First-principles data

Task: estimate the HSE06 on r2SCAN geometries result for an O atom (bonded to 1 In, 1 Ga and 2 Zn; 3.08 Å from the defect) at an O vacancy holding two H (charge +2; as one H on metal and a hydroxyl; the missing O was bonded to 1 Ga and 2 Zn; nearest metals Ga at 1.8 Å, Zn at 2.5 Å, Zn at 2.8 Å, In at 3.1 Å and Ga at 3.7 Å) in amorphous InGaZnO4 with a low mass density of 4.75 g cm⁻³ (remark: such values missed their lab check; a learned potential made the glass).
Answer: ¹⁷O quadrupolar coupling constant C_Q 1.81 MHz